Cs<sub>13</sub>Fe<sub>2</sub>O<sub>5</sub> in P222<sub>1</sub>, no. 17 by r²SCAN → mass per unit volume 2.68 g/cm³, energy relative to the most stable decomposition products 70 meV atom⁻¹, cohesive energy per atom 2.47 eV per atom, D(E<sub>F</sub>) 0.35 per eV per atom
Y<sub>2</sub>RhIn<sub>8</sub> in P4/mmm, no. 123 by r²SCAN → calculated E<sub>g</sub> 0.00 eV
BaCaFe<sub>4</sub>O<sub>8</sub> in P-31m, no. 162 by r2SCAN+U → mass per unit volume 4.48 g/cm³
ferruccite (NaBF<sub>4</sub>) in Cmcm, no. 63 by HSE06 → calculated E<sub>g</sub> 10.25 eV
LiFe<sub>2</sub>P<sub>2</sub> in P-4m2, no. 115 by r²SCAN → ΔE<sub>f</sub> -0.40 eV per atom
Sc<sub>2</sub>CF<sub>2</sub> in R-3m, no. 166 by r2SCAN+rVV10 → net magnetic moment μ 0.00 μB per atom
PbO in Cmcm, no. 63 by r²SCAN → mass per unit volume 7.49 g/cm³, cohesive energy per atom 4.06 eV per atom; vs experiment: PbO (phase not stated): density = 9.53 g/cm³; PbO (red, P4/nmm): cohesive energy = 3.4214 eV per atom (0 K)
Cu<sub>2</sub>CoO<sub>3</sub> in C2/m, no. 12 by r2SCAN+U → net magnetic moment μ 0.00 μB per atom